Computed values

SevenNet-l3i5 (machine-learned potential) run on monoclinic FeAuAs4 [P2/m] (remark: doubtful: it relaxed to a cell whose proportions differ from the given one's by over 8%) finished: wavenumber of the lowest-lying optical phonon at the Brillouin zone centre (negative if imaginary) = 72.84 cm^-1
PBEsol run on Si2GeSn [Pmm2] finished: wavenumber of the lowest-lying optical phonon at the Brillouin zone centre (negative if imaginary) = 72.71 cm^-1